When a nearest-neighbor Zn_{Ga}–Zn_{Ga} pair in GaN (charge -1, spin 1/2, about Cs symmetry, nucleus: N with 2 Ga at 1.92 to 1.93 Å and 2 Zn at 2.06 to 2.07 Å, with the most spin) is calculated with PBEsol on HSE06 geometries, the isotropic ¹⁴N hyperfine coupling a is 9.93 MHz, the axial ¹⁴N hyperfine coupling b (A∥ = a + 2b) is 15.8 MHz, the quadrupole coupling eQVzz/h of ¹⁴N is 1.99 MHz and the net spin on the atom (in its Voronoi cell) is 0.334 electrons.
When a Zn atom (bonded to 4 O; 2.94 Å from the defect) at an O vacancy (charge +2; the missing O was bonded to 4 Zn; nearest metals Zn at 1.9 Å, Zn at 2.1 Å, Zn at 2.4 Å, Zn at 2.9 Å and Zn at 2.9 Å) in amorphous In-Zn oxide (In:Zn = 1:3) is calculated with HSE06 on r²SCAN geometries (remark: such values missed their lab check; a learned potential made the glass; the sign means little, as η is near 1), the quadrupole coupling C_Q of ⁶⁷Zn is 20.1 MHz.
We ran rev-vdW-DF2 on Rh(hfac)(CO)2 adsorbed on Rh(111) precovered with 5.7 CO per nm² (1.57 nm² cell, hfac: hexafluoroacetylacetonate) (remark: this method missed its lab check on clean surfaces) and found that its adsorption energy (negative if bound) is -2.46 eV and its change in adsorption energy from the clean surface (positive if weaker) is 0.92 eV.
When the reaction Ru(Me-amd)2(CO)2* → Ru(CH3NC(CH3)NCH2)(Me-amd)(CO)2* + H* on Ru(10-15) precovered with 10.6 B per nm² (1.69 nm² cell, Me-amd: N,N'-dimethylacetamidinate) is calculated with rev-vdW-DF2 (remark: the barrier may be far too high, as the path may not begin at the reactant's lowest pose; the surface itself rearranges; the search may have missed a lower arrangement of the layer), the C-H distance in the transition state (breaking bond) is 1.71 Å, the magnitude of the transition state's imaginary frequency (rigid slab) is 247 cm-1, the net Bader charge on the adsorbate in the transition state is -0.27 e and the zero-point correction to the forward barrier is -0.14 eV.
When Au on Ce's site in ceria (CeO2) is calculated with r²SCAN with HSE06 band edges (remark: spin-orbit coupling matters here, and is left out; less sure for a partly filled d or f shell; r2SCAN misplaces the host's 4f levels; the host's gap may be too narrow), the transition level above valence band (+1/-1) is 1.25 eV and the transition level below conduction band (+1/-1) is 2.38 eV.
We ran rev-vdW-DF2 on the band of the bend of OH bonded to two Hf (mixed with the symmetric Hf-O stretch of OH bonded to two Hf; the 7th highest in wavenumber of 7 such; one mode per cell) at the reacting site after the step O-HfCl3* + H2O → O-HfCl2(OH)* + HCl (earlier: HfCl4 binds at O-H and loses Cl as HCl) on amorphous HfO2 with a surface OH density of 6.7 nm⁻² (in-plane cell area of 1.2 nm²) (remark: such values missed their lab check in r2SCAN+rVV10; one small patch, and a learned potential made the glass; the product may have lower forms) and found that its harmonic wavenumber is 379 cm-1.
We ran harmonic transition-state theory on rev-vdW-DF2 on MoOCl4(a) → MoCl4(a) + O(a) on Si-terminated Mo3Si(110) predosed to a coverage of 5.2 I atoms/nm² (in-plane cell area 1.35 nm²) (remark: this method missed its lab check on clean surfaces' barriers; the layer rearranges into a higher form than its reference, and a lower one may exist; may be too fast, as any rise to the separated fragments isn't counted) and found that its log10 of the forward rate constant in s⁻¹ (200 °C) is -1.6, its log10 of the forward rate constant in s⁻¹ (300 °C) is 0.8, its log10 of the forward rate constant in s⁻¹ (400 °C) is 2.4 and its log10 of the reaction probability per collision from the gas (300 °C, if the layer doesn't block it) is 0.0.
We ran TASK on r²SCAN geometries on InP (F-43m) with Pb replacing 1.56% of the In atoms (3.1×10²⁰ cm⁻³) (periodically repeated neutral impurity, at the pure host's r2SCAN+rVV10 lattice constants, SOC not included) (remark: not checked against measurements) and found that its calculated mean energy of the majority-spin impurity band in the gap (above the valence band edge) is 1.17 eV, its calculated bottom of the majority-spin impurity band in the gap (above the valence band edge) is 0.93 eV, its calculated top of the majority-spin impurity band in the gap (above the valence band edge) is 1.22 eV, its filling of the majority-spin impurity band in the gap is 98 %, its share on Pb of the majority-spin impurity band in the gap is 28 % and its share on Pb's neighbors of the majority-spin impurity band in the gap is 51 %.